Computed values

With PBEsol, we obtain for orthorhombic WTa in Ama2 a formation energy per atom of 0.09 eV/atom.

Calculations on trigonal SnGeTi₂O₈ in P3 with WC (remark: doubtful: it includes the strain energy of another functional's geometry) yield a formation energy per atom of -2.21 eV/atom.